Simulation summary

V_O + 2 H near the a-SiO2/a-InGaZnO4 interface, 3.1 Å from interface 2 on the amorphous InGaZnO4 side / hybrid DFT (HSE06) (remark: one site in one model; shallow levels aren't counted; the passivant doesn't stay bonded at the defect) / stable charge with the Fermi level at the VBM of amorphous InGaZnO4 4 e / stable charge with the Fermi level at the CBM of amorphous InGaZnO4 2 e